Simulation summary

surface reaction CH₃CH(CH₃)OH(ads) → CH₃CH(CH₃)O(ads) + H(ads) on Rh(111) precovered with 1.9 ethylcyclopentadienyl groups per nm², A = 1.57 nm² | harmonic transition-state theory on RPBE//rev-vdW-DF2 (remark: any barrier to entering the layer is left out; may be too fast, as any rise to the separated fragments isn't counted) | log10 of the unblocked reaction probability per gas-surface encounter at 300 °C (no blocking by the layer): -10.5